Formula, Case, Theory, Remark, Result
α-quartz SiO2(0001) with 9.7 geminal OH groups per nm², "etch step (*O)SiF3 + CF2(g) → SiF3-CF2-*O (CF2 inserting into the Si-O back bond; once the site has reacted with 1 HF), 1.44 nm^2 surface supercell", r2SCAN+rVV10, -, Bader charge on the reacting O atom in the transition state -1.48 e; Bader charge on the reacting Si atom in the transition state 3.37 e; Bader charge on the reacting C atom in the transition state 1.18 e
a-Al2O3 with an OH site density of 7.2 sites/nm², "reaction C3H9Si* + H2 → C3H10Si + H* at a full inhibitor layer of hexamethyldisilazane (bound by SiMe3(NHSiMe3) + H* → SiC3H9* + SiC3H11N; 2.7 per nm²), simulation cell cross-section 1.11 nm²", r2SCAN+rVV10, one patch of a glass that a learned potential made; the slab has a lower form, Bader charge on the reacting O atom in the transition state -1.56 e; Bader charge on the reacting Si atom in the transition state 2.99 e
adsorbate-free m-HfO2(-111), "etch step CH3Cl(g) → CH3 (on 1 O) + Cl (on 1 Hf) (CH3Cl breaking its C-Cl bond), 1.31 nm^2 surface supercell", r2SCAN+rVV10, -, Bader charge on the reacting O atom in the transition state -1.35 e; Bader charge on the reacting Hf atom in the transition state 2.70 e; Bader charge on the reacting C atom in the transition state 0.11 e; Bader charge on the reacting Cl atom in the transition state -0.56 e